DFT results

Crystal  System  Functional  Remark  Result
Σ7 (321)[-111] symmetric tilt grain boundary in fcc Au  tension ⊥ GB, T = 0 K, fixed lateral cell, 44-site bicrystal, min. width 5.1 Å, GB–GB distance 12 Å, E_cut 450 eV, ε vs. clean bicrystal length, tension > 0  DFT-r2SCAN  -  normal stress at 15.75% strain 10.3 GPa; normal stress at 18% strain 7.7 GPa
chain-C6 adsorbed on Si-terminated NbSi2(10-12)  chain-C6: a chain of bare carbon atoms  rev-vdW-DF2  -  shortest adsorbate-to-substrate C–Si bond distance 1.84 Å; shortest adsorbate-to-substrate C–Nb bond distance 2.21 Å; d_max(C-C) within the adsorbate 1.47 Å
reaction Hdmap* → dmap* + H* on Al-terminated θ-CuAl2(001)  Hdmap: 1-dimethylamino-2-propanol, dmap: 1-dimethylamino-2-propoxide  rev-vdW-DF2  not checked against measurements  ΔE of reaction with adsorbates at infinite separation -1.27 eV
CCCC* dissociation to CCC* + C* on MnP-type RhSi(011) (Si termination, b < a < c setting)  -  harmonic transition-state theory on RPBE//rev-vdW-DF2  -  log10 of the forward rate constant in s⁻¹ at 200 °C -10.9; log10 of the forward rate constant in s⁻¹ at 300 °C -6.9; log10 of the forward rate constant in s⁻¹ at 400 °C -4.0; log10 of the backward rate constant in site⁻¹ s⁻¹ at 300 °C and unit coverages 5.6
isolated system of one neutral carbon atom and one neutral nickel atom  for the lowest-energy unrestricted determinant found  scalar-relativistic CCSD(T)  unlike r2SCAN's  number of excess majority-spin electrons at a distance of 1 Å 0.00; number of excess majority-spin electrons at a distance of 1.1 Å 0.00
bare NiAl(110)  Si atom (bonded to H and 3 C) of intact adsorbed SiHMe3, coverage 1.08 per nm²  r2SCAN ΔSCF on r2SCAN+rVV10 geometries  its lab check passed, but had no case like this  Si 2p3/2 BE (vs. E_F, one-point calibration to experiment) 100.18 eV
gas-phase reaction PCl2Br → PCl2 + Br  -  ωB97M-V//PBE0-D3(BJ)  -  bond dissociation energy at 298 K (as an enthalpy) 250.0 kJ mol⁻¹; ΔG (298 K, 1 bar) 211 kJ mol⁻¹; ΔG (500 K, 1 bar) 185 kJ mol⁻¹; ΔG (700 K, 1 bar) 159 kJ mol⁻¹
gaseous MoO2Cl(OMe)  name: chloro(methoxo)dioxomolybdenum  ωB97X-D3(BJ)  -  zero-point energy 1.372 eV
a-InGaZnO (In:Ga:Zn = 2:3:1)  O vacancy (charge +1; the missing O was bonded to 3 In; nearest metals In at 1.7 Å, In at 2.2 Å, In at 2.3 Å, Ga at 3.1 Å and Zn at 3.4 Å)  DFT-HSE06  not checked against measurements; a learned potential made the glass  energy relative to the average of the two neighboring charge states (positive if this form is never stable) 0.68 eV
amorphous InGaZnO4  Zn atom (bonded to 4 O at 1.92 to 2.12 Å), defect-free, quenched sample 4  LAK on r2SCAN geometries  such values missed their lab check; a learned potential made the glass  C_Q (e²qQ/h) of ⁶⁷Zn 27.9 MHz
gas-phase reaction Pb(OiPr)4 → Pb(OH)(OiPr)3 + propene  -  transition-state theory on ωB97M-V  not checked against measurements  lg(k∞/s⁻¹) at T = 200 °C -13.0; lg(k∞/s⁻¹) at T = 300 °C -8.2; lg(k∞/s⁻¹) at T = 400 °C -4.8
a 3-layer stack of BN in Ab Ca Ab stacking  sites lettered from the bottom, anions in capitals, doped by two symmetric gates, carriers at 300 K, atoms held fixed, steps are vacuum above minus below, each extrapolated to the plane midway between the outermost atoms  rev-vdW-DF2 with spin-orbit coupling  the same calculation in r2SCAN+rVV10 missed its lab check  potential step at a p-type carrier density of 3×10¹³ cm⁻² 0.0 mV; potential step at a p-type carrier density of 1×10¹³ cm⁻² 0.0 mV; potential step at a p-type carrier density of 0.3×10¹³ cm⁻² 0.0 mV; potential step at zero carrier density 0.0 mV